Simulation summary

With r²SCAN, we obtain for Ag2AlGaTe4 (space group I-4) a formation energy of -0.39 eV per atom. With LDA, we obtain for CsGaSe3 (space group Cc) (remark: doubtful: it includes the strain energy of another functional's geometry) a formation energy of -0.79 eV per atom. With LDA, we obtain for Ba2O3Sr (space group C2/m) (C2/m ordered phase) a formation energy of -3.05 eV per atom. Calculations on CdPd5Zn2 (space group P4/mmm) with MACE-MPA-0 (machine-learned potential) yield a formation energy of -0.41 eV per atom. Calculations on Ag2AlMgSc4 (space group R-3m) with BLYP (remark: doubtful: it includes the strain energy of another functional's geometry) yield a formation energy of -0.27 eV per atom. With r²SCAN, we obtain for AlGaLi2SSe3 (space group P1) a formation energy of -1.21 eV per atom. Calculations on CoPd4 (space group I4/m) (moments aligned ferromagnetically) with TM (remark: doubtful: it includes the strain energy of another functional's geometry) yield a formation energy of 0.02 eV per atom. With PET-OMAD-S (machine-learned potential), we obtain for In4SnSe8 (space group R3m) a formation energy of -0.45 eV per atom. Calculations on AuIn3P2Te2 (space group P-4m2) with PBEsol+D3(BJ) yield a formation energy of -0.08 eV per atom. Calculations on ZnGeS3 (space group R-3) with GGA-PBEsol (remark: doubtful: it relaxed to a cell whose proportions differ from the given one's by over 8%) yield a formation energy of -0.38 eV per atom. With r²SCAN, we obtain for AlNbTi2 (space group P4/mmm) a formation energy of -0.25 eV per atom. With mBEEF, we obtain for FeMnS3 (space group P2_1/m) (remark: doubtful: it includes the strain energy of another functional's geometry) a formation energy of -0.46 eV per atom. With optPBE-vdW, we obtain for AsIn4Sb3 (space group Pc) (remark: doubtful: it includes the strain energy of another functional's geometry) a formation energy of -0.11 eV per atom. With MACE-MPA-0 (machine-learned potential), we obtain for AuCu4Sn (space group C2) a formation energy of 0.00 eV per atom. Calculations on Ag3KO6Rb2 (space group C2/m) with r²SCAN+D4 (remark: doubtful: it includes the strain energy of another functional's geometry) yield a formation energy of -0.81 eV per atom. With PET-MAD-S 1.6 (machine-learned potential), we obtain for HgSe7Zn6 (space group R3m) a formation energy of -0.77 eV per atom. Calculations on Cr3IrN (space group Pm-3m) with GGA-PBEsol yield a formation energy of -0.39 eV per atom. With r²SCAN, we obtain for BaPdSb (space group P6_3/mmc) a formation energy of -1.03 eV per atom. With rev-vdW-DF2, we obtain for GeRh4Sc2Zn (space group R-3m) (remark: doubtful: it includes the strain energy of another functional's geometry) a formation energy of -0.85 eV per atom. Calculations on GaAl2C (space group P63/mmc) with GGA-PBEsol yield a formation energy of -0.03 eV per atom. Calculations on Bi2K2Na3Rb (space group P3m1) with HSE06 (remark: doubtful: it includes the strain energy of another functional's geometry) yield a formation energy of -0.38 eV per atom. Calculations on GeWZr (space group P4/nmm) with HSE06 (remark: doubtful: it includes the strain energy of another functional's geometry) yield a formation energy of -0.49 eV per atom. Calculations on CuPt2IrAl4 (space group Cmmm) with r²SCAN yield a formation energy of -0.83 eV per atom. With GGA-PBEsol, we obtain for BaCdO2 (space group P4/mmm) a formation energy of -1.65 eV per atom. With r²SCAN, we obtain for PdSiW (space group Pnma) (remark: doubtful: it relaxed to a cell whose proportions differ from the given one's by over 8%) a formation energy of -0.18 eV per atom. With HSE06, we obtain for Lu3Si7 (space group Cmmm) a formation energy of -0.37 eV per atom. With MS0, we obtain for Hf2MgN (space group C2/m) a formation energy of -0.87 eV per atom. With r²SCAN, we obtain for NiP3Si2 (space group Cc) a formation energy of -0.30 eV per atom. Calculations on FeNNi2Pd (space group P4/mmm) with TM yield a formation energy of -0.08 eV per atom. Calculations on LaYSi2O7 (space group C2/m) (C2 order with 67% unlike pairs) with AM05 (remark: doubtful: it includes the strain energy of another functional's geometry) yield a formation energy of -3.19 eV per atom. With GGA-PBEsol, we obtain for Au4CuAg4 (space group I-42m) a formation energy of 0.10 eV per atom. With TM, we obtain for CrSb2Se6 (space group R3) (remark: doubtful: it includes the strain energy of another functional's geometry) a formation energy of -0.22 eV per atom.